First-principles data

According to DFT (r2SCAN), YNiRh [Imma] has a width of hyperbolic range of 0.00 eV and a mean interband ε2 from 800 to 2500 nm of 48.

At the DFT (r2SCAN) level, CaY₂Cu [P4/mmm] shows a width of hyperbolic range of 0.00 eV and a mean interband ε2 from 800 to 2500 nm of 30.

According to DFT (r2SCAN), ScNi₃ [P6₃/mmc] has a width of hyperbolic range of 0.00 eV and a mean interband ε2 from 800 to 2500 nm of 38.

According to DFT (r2SCAN), CaMgNi₂Ge₂ [P3̄m1] has a width of hyperbolic range of 0.09 eV and a mean interband ε2 from 800 to 2500 nm of 23.

At the DFT (r2SCAN) level, Y4MgAg2Zn [R-3m] shows a width of hyperbolic range of 0.00 eV and a mean interband ε2 from 800 to 2500 nm of 24.

According to DFT (r2SCAN), Ca₂MgCu₄ [I4/mcm] has a width of hyperbolic range of 0.00 eV and a mean interband ε2 from 800 to 2500 nm of 39.

According to DFT (r2SCAN), Ca₂Rh₄InAs₃ [P4̄m2] has a width of hyperbolic range of 0.00 eV and a mean interband ε2 from 800 to 2500 nm of 40.

According to r2SCAN+rVV10, PtTe [R3̄m] has a width of hyperbolic range of 0.00 eV and a mean interband ε2 from 800 to 2500 nm of 23.